Computed values

tetragonal TaNi₄Al₃ (P4/mmm, tetragonal) by DFT-PBEsol → K_0 187 GPa
hexagonal Nb₂RuAg₃ (P6₃/mmc, hexagonal) by DFT-PBEsol → K_0 173 GPa
TlNiInF6 (P312) by DFT-PBEsol → K_0 37 GPa
tetragonal ScIrPdB₂ (I4̄m2, tetragonal), same cell size and shape as ScIrCoB₂ by DFT-HSE06 → K_0 328 GPa
tetragonal CoNi₃ (P4/nmm, tetragonal) by PET-OMat-S (machine-learned potential) → K_0 193 GPa
rhombohedral molybdenum triboride (MoB₃) (R3̄m, rhombohedral) by SevenNet-0 (machine-learned potential) → K_0 274 GPa
TaCu4Al3 (P4/mmm) by DFT-r2SCAN → K_0 153 GPa
La3RuSn (Pm-3m) by optPBE-vdW → K_0 52 GPa
trigonal Li₃AgLu₄Se₈ (P3̄m1, trigonal) by PET-OMat-S (machine-learned potential) → K_0 45 GPa
cubic TaRu₃ (Pm3̄m, cubic), same cell size and shape as VRu₃ by DFT-HSE06 → K_0 445 GPa
MgNiSn2O6 (R3) by SevenNet-l3i5 (machine-learned potential) → K_0 146 GPa
Ta2NiSi2 (P4/mbm) by DFT-PBEsol → K_0 218 GPa
trigonal ZrNbC₂ (P3̄m1, trigonal) by DFT-r2SCAN → K_0 269 GPa
rhombohedral cesium hexafluorobromate (CsBrF₆) (R3̄m, rhombohedral) by DFT-PBEsol → K_0 11 GPa
tetragonal V₂Pt₃ (I4/mmm, tetragonal) by PET-OMAD-S (machine-learned potential) → K_0 255 GPa
triclinic C₁₀H₁₂N₄O₅Te (P1, triclinic) by rVV10 → K_0 24 GPa
hexagonal Ti₄InAs₃ (P6₃/mmc, hexagonal) by DFT-PBEsol → K_0 111 GPa
hexagonal Mg₂In₂O₅ (P6₃/mmc, hexagonal) by MACE-MPA-0 (machine-learned potential) → K_0 122 GPa
PdGe (P63/mmc) by DFT-PBEsol → K_0 142 GPa
orthorhombic Zn₂AlNO₂ (Cmc2₁, orthorhombic) by DFT-PBEsol → K_0 159 GPa
Ti6VCrMn8 (I4/mmm) by DFT-PBEsol → K_0 217 GPa
trigonal ReMo₃S₇Se (P3m1, trigonal) by rVV10 → K_0 51 GPa
SrB6 (Pm-3m) by DFT-HSE06 → K_0 154 GPa
tetragonal LiAgScAlS₄ (I4̄, tetragonal) by PET-OMat-S (machine-learned potential) → K_0 47 GPa